formula  method  remark  result
gas-phase reaction MoF5 → MoF4 + F  ωB97M(2)//PBE0-D3(BJ)  -  enthalpy change for the reaction at 298 K 395.7 kJ/mol
reaction ZnCl2(g) + SiHCl3(g) → Zn(SiCl3)Cl(g) + HCl(g)  CCSD(T)//ωB97X-D3(BJ)  not checked against measurements  molar reaction enthalpy ΔrH at T = 298 K 94.1 kJ/mol